a-In–Ga–Zn–O with cation ratio In:Ga:Zn = 2:3:1, In atom (with a share of the trapped electrons; neighbours O at 2.12, 2.13, 2.15 and 2.16 Å; nearest metal In at 2.84 Å; 2.08 Å from the defect) at an O vacancy (charge 0; the missing O was bonded to 3 In; nearest metals In at 1.4 Å, In at 2.1 Å, In at 2.2 Å, Ga at 3.1 Å and Zn at 3.3 Å); DFT-r2SCAN (remark: a learned potential made the glass); gain of s electrons in the atom's sphere (relative to the same atom without the defect): 0.06
Ga-Zn-O in the amorphous phase (Ga:Zn at. ratio 2:1), Ga atom (with a share of the trapped electrons; neighbours O at 1.86, 1.99 and 2.04 Å; nearest metal Zn at 2.56 Å; 3.43 Å from the defect) at interstitial H (charge -1; as a hydroxyl; nearest metals Ga at 2.4 Å, Ga at 2.4 Å, Ga at 2.7 Å, Zn at 2.8 Å and Ga at 3.1 Å); DFT-r2SCAN (remark: a learned potential made the glass; metals trap two of the electrons; includes a lasting rearrangement of the glass); gain of s electrons in the atom's sphere (relative to the same atom without the defect): 0.16
a-In–Ga–Zn–O with cation ratio In:Ga:Zn = 1:3:6, Ga atom (with a share of the trapped electrons; neighbours O at 1.88, 1.90 and 1.94 Å; nearest metal Zn at 2.53 Å; 1.61 Å from the defect) at an O vacancy (charge 0; the missing O was bonded to 1 Ga and 3 Zn; nearest metals Ga at 1.6 Å, Zn at 1.6 Å, Zn at 2.1 Å, Zn at 2.4 Å and Ga at 3.4 Å); DFT-r2SCAN (remark: a learned potential made the glass); gain of s electrons in the atom's sphere (relative to the same atom without the defect): 0.09
Ga-Zn-O in the amorphous phase (Ga:Zn at. ratio 1:5), Zn atom (with a share of the trapped electrons; neighbours O at 1.79, 1.83 and 2.50 Å; nearest metal Zn at 2.81 Å; 2.21 Å from the defect) at an O vacancy (charge 0; the missing O was bonded to 1 Ga and 2 Zn; nearest metals Ga at 1.5 Å, Zn at 1.5 Å, Zn at 2.2 Å, Zn at 3.2 Å and Zn at 3.6 Å); DFT-r2SCAN (remark: a learned potential made the glass); gain of s electrons in the atom's sphere (relative to the same atom without the defect): 0.08
In-Ga-O in the amorphous phase (In:Ga at. ratio 1:5), Ga atom (with a share of the trapped electrons; neighbours O at 1.89, 1.91 and 1.94 Å; nearest metal Ga at 2.47 Å; 2.8 Å from the defect) at interstitial H (charge -1; as a hydroxyl; nearest metals Ga at 2.6 Å, In at 2.7 Å, Ga at 2.8 Å, Ga at 3.1 Å and Ga at 3.2 Å); DFT-r2SCAN (remark: a learned potential made the glass; metals trap two of the electrons, and in HSE06 such forms are almost never as stable as charge +1; includes a lasting rearrangement of the glass); gain of s electrons in the atom's sphere (relative to the same atom without the defect): 0.08
a-In–Ga–Zn–O with cation ratio In:Ga:Zn = 2:1:1, In atom (with a share of the trapped electrons; neighbours O at 2.15 and 2.55 Å; H at 2.34 Å; nearest metal Zn at 2.95 Å; 2.34 Å from the defect) at an O vacancy with one H 3.7 Å away (charge -1; as H on metal; the missing O was bonded to 1 In, 1 Ga and 1 Zn; the metals nearest to the vacant site are In at 2.2 Å, In at 2.6 Å, Ga at 3.3 Å, Zn at 3.6 Å and Ga at 3.8 Å); DFT-r2SCAN (remark: a learned potential made the glass; it may ionize in a larger cell; metals trap two of the electrons, and in HSE06 such forms are almost never as stable as charge +1; includes a lasting rearrangement of the glass); gain of s electrons in the atom's sphere (relative to the same atom without the defect): 0.42